The (010) surface of CaMg2S3 (Immm) (13.5 Å film) was studied in SCAN+rVV10, where its electron affinity equals 1.77 eV.
The (001) face of ScPdGa (Pnma, no. 62) (15.0 Å slab) was studied in DFT-LDA (remark: doubtful: it includes the strain energy of another functional's geometry), where its surface energy equals 2.06 J/m².